compound, space group, system, functional, remark, result
Al₂La₃Mg, "P3̄m1, #164", "(112̄0) face, 8.0 Å film", PBEsol, -, density of states within about 0.2 eV of the Fermi energy 1.086 states/eV per atom
La2Rh2Au, P4/mbm, -, PBEsol, -, density of states within about 0.2 eV of the Fermi energy 0.608 states/eV per atom; shear modulus (VRH average) 23.92 GPa; VRH-averaged elastic modulus E 66.62 GPa; elastic constant C11 136.3 GPa; elastic constant C12 86.67 GPa; elastic constant C13 86.36 GPa
MoTa₄, "R3̄m, #166", "(0001) face, 9.4 Å film", HSE06, -, density of states within about 0.2 eV of the Fermi energy 0.779 states/eV per atom
GaNi₂Mg, "P4/mmm, #123", "(110) face, 8.3 Å film", MS-PBEl, doubtful, density of states within about 0.2 eV of the Fermi energy 0.481 states/eV per atom